bare RuAl(110), Si atom (bonded to 3 H and N) of intact adsorbed SiH3(NEt2), coverage 1.00 per nm² by PBEsol ΔSCF on r2SCAN+rVV10 geometries (remark: not checked against measurements; at best metastable, as a reacted form is lower; the hole is probably overscreened in this small cell; a charge-transfer final state, so the main line may lie higher) => core-level Si 2p3/2 binding-energy shift (relative to Si bonded to 3 H and N in gaseous SiH3(NEt2), after adding the adsorbate-free surface's work function) -0.50 eV